Simulation summary

Formula & Space group & Case & Theory & V/N [A^3/atom] \\
\hline
tetragonal GaAgZr4 & I422 & -0.8% uniaxial strain along [100] & HISS & 21 \\
trigonal Zn2CdSeTe2 & P3m1 & - & DFT-PBEsol & 28 \\
trigonal Al4Ga3ScN8 & P3m1 & - & DFT (r2SCAN) & 11 \\
Zr3S5Te & P3m1 & at 3 GPa & DFT (LDA) & 21 \\
cubic CuAuLaCa & F-43m & - & PET-OMAD-S (machine-learned potential) & 24 \\
trigonal Y2CaTe3 & P-3m1 & - & rMS-RPBEl & 31 \\
hexagonal Cu3C & P6322 & - & hybrid DFT (HSE06) & 11 \\
orthorhombic Al2Ga4Sb5As & C222 & - & DFT-PBEsol & 22 \\